crystal, space group, method, remark, me* [m0]
sodium lithium tantalum oxide (Na₂LiTaO₄), "Cm, monoclinic", PBEsol, doubtful, 1.04
Zr₂SnS₂Se₄, "P3m1, trigonal", rVV10, doubtful: the gap is so narrow that the bands may be inverted, 0.48